First-principles data

crystal	space group	case	method	remark	result	experimental value
SiS$_{2}$	P-4m2	-	r2SCAN+rVV10	-	density 2.42 g/cc; ΔE vs. competing phases 60 meV per atom; cohesive energy of the solid 4.35 eV/atom	SiS2 (Ibam): cohesive energy 4.21 eV per atom (heats of formation); SiS2 (orthorhombic, Ibam): density 2.02 g/cm³
Zn$_{2}$Pd$_{2}$Sr	I4/mmm	-	r2SCAN, from the optical spectrum	-	free-carrier plasma frequency ω$_{p}$ 4.72 eV	-
LiTi3Pd2O	Fd-3m	-	DFT (r2SCAN)	-	V/N 13.3 Å³/atom	-
Zn3SiAs2Se2	P-4m2	temperature: 300	r2SCAN+rVV10	-	c-axis lattice thermal conductivity at 300 K from the Boltzmann transport equation with r2SCAN 12.45 W/mK	-
Nb$_{2}$O$_{3}$	C2/c	-	DFT (r2SCAN)	-	shear modulus 114 GPa; E 294 GPa	-
Sn$_{3}$Sr$_{7}$O$_{2}$	Cmmm	-	DFT (r2SCAN)	-	ratio of the two largest principal plasma energies (smaller/larger) 0.77; solar absorptance of a flat surface 63 %; visible light transmission (VLT) at 200 nm film thickness 0.00 %; Q$_{LSP}$ (−ε′/ε″) at 555 nm 0.00; R at 555 nm 39 %; difference in %R between polarizations (λ = 555 nm) 14 points	-
ReNbTi$_{2}$	Fm-3m	-	DFT (r2SCAN)	-	density 9.67 g/cc; ΔE vs. competing phases 129 meV per atom; cohesive energy of the solid 5.97 eV/atom; DOS at E$_{F}$ 1.36 per eV per atom	-
AuCu$_{8}$Ag$_{3}$O$_{6}$(20-1)	C2/m	-	r2SCAN+U	-	specific surface energy 0.51 J/m^2	-
hexagonal Sb$_{2}$Te	P-3m1	-	r2SCAN+rVV10	-	density 6.46 g/cc; ΔE vs. competing phases 6 meV per atom; cohesive energy of the solid 2.77 eV/atom; DOS at E$_{F}$ 0.05 per eV per atom	-
rutile-type RhO$_{2}$	-	-	DFT-PBEsol	-	density 7.30 g/cc; ΔE vs. competing phases -246 meV per atom; DOS at E$_{F}$ 0.58 per eV per atom	density 7.2 g/cm³ (tetragonal, 298 K)
Cu$_{3}$SiH	Pm-3m	spin-orbit: if heavy	DFT (r2SCAN)	-	α²F-weighted log-average phonon energy from r2SCAN, including any correction for SOC 20.7 meV; clean-limit λ$_{L}$ (r2SCAN, SOC-corrected where applicable) 35 nm; coherence length ξ of the defect-free superconductor from r2SCAN, with any correction for spin-orbit interaction 356 nm; relative spread of the superconducting gap over the Fermi surface (r2SCAN, with any SOC correction) 70 %; λ⟨ω²⟩ (r2SCAN, with any SOC correction) 1039 meV²	-
In$_{4}$Se(312)	I4/m	-	r2SCAN+rVV10	-	specific surface energy 0.46 J/m^2	-
In2S3	R-3c	-	hybrid DFT (HSE06)	-	computed minimum direct band gap 1.70 eV; computed fundamental gap including spin–orbit effects 1.46 eV; density 4.89 g/cc; ΔE vs. competing phases 33 meV per atom	In2S3 (I41/amd): density 4.63 g/cm³; In2S3 (β, I41/amd): band gap 2.1 eV (indirect); In2S3 (β, tetragonal, spinel type, I41/amd): smallest direct gap 2.03 eV
Sr9Y2O12	P-3m1	-	hybrid DFT (HSE06)	-	computed electronic band gap 4.68 eV	-
WNbSr$_{2}$O$_{5}$N	Pmmm	wavelength: 633, thickness: 10	DFT (r2SCAN)	-	difference in %R between polarizations (λ = 633 nm) 6 points	-
Co$_{3}$Pb$_{2}$BaGe$_{3}$O$_{12}$	P6$_{3}$	-	r2SCAN+U	the magnetic order is undecided	maximum atomic magnetic moment μ$_{max}$ 2.49 Bohr magnetons; magnetization 0.00 T; FM stabilisation energy against the most favourable competing order -1.4 meV per magnetic atom	-